Mg₈Ca₃Sr (101̄1) in R3m, rhombohedral (Mg termination above Sr) was studied in r2SCAN, where its vacuum work function equals 3.15 eV.
Within r2SCAN, MgAg₃F₆ (010) in P2₁/c, monoclinic (half a plane of F termination above half a plane of F, Ag, F, AgMg, F, Ag, 2 F, 2 F and Ag) is found to have a displacement of surface fluorine atoms away from the middle of the slab of -0.36 angstrom.
A F-for-Br substitution in rubidium tetrabromoaurate(III) in P2₁/c, monoclinic (site 4e at 0.11 0.01 0.38) was studied in r2SCAN+rVV10 with HSE06 band edges, where its number of unpaired electrons in the +1 charge state equals 1 and its number of unpaired electrons in the 0 charge state equals 0.00.
The (011) surface of CsSmSiS4 in P212121 (ending in half a plane of S over half a plane of Sm, S, Si, half a plane of S and S) was studied in r2SCAN+rVV10, where its surface energy γ equals 0.41 J/m2.
Within HSE06, Au hopping between interstitial positions in carbon (diamond-cubic, q=-1) is found to have an energy barrier for migration in three dimensions of 7.48 eV.
Within r2SCAN, Rh₂NdP₂ (101) in P4/nmm, tetragonal (P termination above Rh) is found to have a surface energy γ of 1.16 J/m2.
The (101) surface of SrMgAsF in P4/nmm (ending in As over MgF) was studied in r2SCAN, where its occupied surface-state energy relative to the VBM equals 0.36 eV and its direction-averaged surface stress (tensile positive) equals 0.4 N/m.
Within r2SCAN, SnPtSe (021) in Pca2₁, orthorhombic (half a plane of Se termination above Sn, Pt, Se and Sn and, on the other side, half a plane of Se termination above Pt) is found to have an average surface energy of 1.11 J/m2 and a mean tensile surface stress averaged over in-plane directions of -0.5 N/m.